Computed values

Within DFT-r2SCAN, NbMoO5 (space group P-1) is found to have a D_calc of 4.61 g cm⁻³ and a cohesive energy of 6.21 eV/atom. TlAuTe2 (space group P4/mbm) was studied in r2SCAN+rVV10, where its D_calc equals 8.64 g cm⁻³, its cohesive energy equals 2.97 eV/atom and its D(EF) equals 0.041 per eV per atom. MgGe2F6 (space group C2/c) was studied in DFT-PBE, where its D_calc equals 2.47 g cm⁻³, its energy above the convex hull of competing phases equals 6 meV/atom and its cohesive energy equals 4.35 eV/atom. Experimentally, MnBr2 (P-3m1) has a density of 4.385 g/cm³ (298 K, specific gravity 25/4 C). Within r2SCAN+U, manganese dibromide (space group C2/m) is found to have a D_calc of 4.29 g cm⁻³ and an energy above the convex hull of competing phases of 18 meV/atom. Within DFT-r2SCAN, Be7BP3 (space group Amm2) is found to have a D_calc of 2.28 g cm⁻³, a cohesive energy of 4.12 eV/atom and a D(EF) of 0.009 per eV per atom. C15b Laves phase MgCu4Sn was studied in DFT-PBE, where its D_calc equals 7.42 g cm⁻³, its energy above the convex hull of competing phases equals -38 meV/atom, its cohesive energy equals 3.26 eV/atom and its D(EF) equals 0.16 per eV per atom. KBeBi (space group P6_3/mmc) was studied in r2SCAN+rVV10, where its D_calc equals 4.91 g cm⁻³, its energy above the convex hull of competing phases equals 136 meV/atom and its cohesive energy equals 2.63 eV/atom. Within DFT-r2SCAN, Sr2MnP2 (space group Cmc2_1) is found to have a D_calc of 3.74 g cm⁻³, an energy above the convex hull of competing phases of 34 meV/atom and a cohesive energy of 3.85 eV/atom. Within r2SCAN+rVV10, Ba5(S3)(HF2)2F6 (space group P1) is found to have a D_calc of 4.27 g cm⁻³, an energy above the convex hull of competing phases of 53 meV/atom and a cohesive energy of 4.83 eV/atom. TiVBr6 (space group P1) was studied in r2SCAN+U+rVV10, where its D_calc equals 4.25 g cm⁻³ and its energy above the convex hull of competing phases equals 3 meV/atom. Co3ZnN (space group Pm-3m) was studied in DFT-r2SCAN, where its D_calc equals 8.27 g cm⁻³, its energy above the convex hull of competing phases equals -31 meV/atom, its cohesive energy equals 4.14 eV/atom and its D(EF) equals 0.50 per eV per atom. Within DFT-r2SCAN, CsCl-type CaHg (space group Pm-3m) is found to have a D_calc of 7.55 g cm⁻³, an energy above the convex hull of competing phases of -86 meV/atom, a cohesive energy of 1.88 eV/atom and a D(EF) of 0.54 per eV per atom.